Calculated properties

According to r2SCAN+rVV10, dimethylamine (DMA) on clean Cu(100) (not dissociated, surface concentration 0.99E14 cm-2) (remark: this method missed its lab check) has a ΔE_ads (negative means binding) of -1.16 eV.
At the DFT (r2SCAN) level, Al interstitial in a-Ni55W45 (seeded in the largest open-volume sites and relaxed, site-averaged) (remark: a learned potential made the glass) shows a Bader charge of Al at rest of 1.91 e, a VB(Al), relaxed site of 5.5 Å^3, a magnetic moment on Al at its relaxed site of 0.0 μB and a first-neighbour distance of the Al atom at its local energy minimum of 2.32 angstrom.
At the HSE06 on r2SCAN geometries level, an O atom (bonded to 3 In; 3.52 Å from the defect) at an O vacancy (charge 0; the missing O was bonded to 3 In; nearest metals In at 1.5 Å, In at 1.9 Å, In at 2.9 Å, In at 3.5 Å and In at 3.7 Å) in amorphous In-Ga-Zn oxide (In:Ga:Zn = 4:1:1) (remark: such values missed their lab check; a learned potential made the glass; the structure isn't a minimum in HSE06) shows a ¹⁷O quadrupolar coupling constant C_Q of 5.85 MHz.
At the optB88-vdW//rev-vdW-DF2 level, an adlayer of SiF on Si/Ti-terminated C54-TiSi2(131) (axes a < b < c) (1.11 nm² cell) (remark: not checked against measurements) shows an average formation energy ΔE_form per adsorbed species at 3.6 adsorbates/nm², with gaseous HF, SiH4 and H2 as references of -1.75 eV, an average formation energy ΔE_form per adsorbed species at 5.4 adsorbates/nm², with gaseous HF, SiH4 and H2 as references of -1.70 eV, an average formation energy ΔE_form per adsorbed species at 7.2 adsorbates/nm², with gaseous HF, SiH4 and H2 as references of -1.60 eV, an average formation energy ΔE_form per adsorbed species at 9.0 adsorbates/nm², with gaseous HF, SiH4 and H2 as references of -1.53 eV, an average formation energy ΔE_form per adsorbed species at 10.9 adsorbates/nm², with gaseous HF, SiH4 and H2 as references of -1.42 eV and an average formation energy ΔE_form per adsorbed species at 12.7 adsorbates/nm², with gaseous HF, SiH4 and H2 as references of -1.28 eV.
According to DFT (r2SCAN), a Zn atom (bonded to 4 O; to 5 O without the defect; 3.86 Å from the defect) at interstitial H (charge -1; as H on metal; nearest metals Zn at 1.7 Å, Zn at 1.7 Å, Zn at 1.8 Å, In at 2.9 Å and Zn at 3.3 Å) in amorphous mixed oxide of indium, gallium and zinc in the atomic proportions 5:1:6 (remark: not checked against measurements; a learned potential made the glass; usually not the lowest form at this charge; includes a lasting rearrangement of the glass; without the cell's charged background, about 0.2 eV higher per unit of positive charge; with the core hole its sign may differ) has an initial-state Zn 1s binding energy relative to the average for zinc in the defect-free film of 0.13 eV and an initial-state contribution to the Zn 1s binding energy shift, referenced to the same atom with no defect present of -0.09 eV.
At the scalar-relativistic r2SCAN level, the isolated neutral Ga–Cd diatomic system (lowest potential curve found, separated-atom asymptote set to zero) (remark: not checked against measurements) shows an E_int at R = 1.3 Å of 43.05 eV, an E_int at R = 1.4 Å of 27.93 eV, an E_int at R = 1.5 Å of 18.25 eV, an E_int at R = 1.6 Å of 11.87 eV, an E_int at R = 1.8 Å of 4.913 eV and an E_int at R = 2 Å of 1.808 eV.
According to DLPNO-CCSD(T)/CBS//B3LYP-D4 plus ωB97M-V/SMD solvation, the formation of SiF(OH)(GeH3)2 and H2 from HF and SiH(OH)(GeH3)2 in aqueous solution (pure water as a continuum only, non-dissociated solutes at 1 mol/L) (remark: checked against only a few measurements; the continuum hydrates HF too weakly) has a Gibbs free energy of reaction at 25 °C of -106.7 kJ/mol.
According to r2SCAN+rVV10, the etch step (*C)3SiH + H2O(g) + H2O(g) → (*C)3Si(OH) + H2(g) + H2O(g) (H2O replacing H, with a second H2O as the proton's relay) on H-covered 4H-SiC(0001) with one adatom bound to each topmost Si (supercell cross-section 0.98 nm²) (remark: on the hexagonally stacked one of this polytype's two terraces) has a vacuum-referenced highest occupied eigenvalue of the slab prior to the step of -6.13 eV, an energy of the lowest unoccupied state of the initial slab, referenced to vacuum of -3.29 eV and a Δμz per cell (TS − initial surface, z pointing out of the surface) of 0.43 e Å.
According to scalar-relativistic LDA, the isolated neutral Ca–Ba diatomic system (lowest potential curve found, separated-atom asymptote set to zero) (remark: not checked against measurements) has an E_int at R = 1.3 Å of 61.19 eV, an E_int at R = 1.4 Å of 43.68 eV, an E_int at R = 1.5 Å of 31.08 eV, an E_int at R = 1.6 Å of 22.19 eV, an E_int at R = 1.8 Å of 11.26 eV and an E_int at R = 2 Å of 5.652 eV.
At the RPBE on rescaled r2SCAN geometries level, an extra H atom in amorphous WN (mean over cells, most stable site half filled in equilibrium with ideal H2 gas) (remark: not checked against measurements; a learned potential made the glass) shows a decimal logarithm of the gas-phase pressure in bar at 25 °C of 8.0, a decimal logarithm of the gas-phase pressure in bar at 100 °C of 7.8 and a decimal logarithm of the gas-phase pressure in bar at 400 °C of 7.5.
According to DFT (PBEsol), the fcc Cu(111) / fcc Ir(111) interface (written bottom/top, 16:13 surface unit cells matched, mismatch strain up to 1.6%, each crystal twisted by 14° from the previous one (close-packed rows)) (remark: the same calculation in r2SCAN missed its lab check; an idealized interface) has an adhesion work of Ir atop Cu of 3.73 J m⁻².
At the PBE0-D3(BJ) on r2SCAN+rVV10 geometries level, the reaction Si-CH3 + HF → Si-F + CH4 of one molecule with one Si-CH3 bond in methyl-terminated OSG (SiCOH) with Me/Si = 1.0 (Si22C22O33H66 cell) (attack on Si bonded to 2 O and 2 C, cleaving one 1.85 Å bond to C that carries 3 H and 1 Si, at 111°, 111° and 113° to that bond, site chosen for low TS energy) (remark: the same calculation in r2SCAN+rVV10 missed its lab check on reaction energies; the glass is a bond-switching model) shows a net reaction energy (zero at infinitely separated molecule and glass, byproduct evolved as free gas, exothermic negative) of -1.49 eV.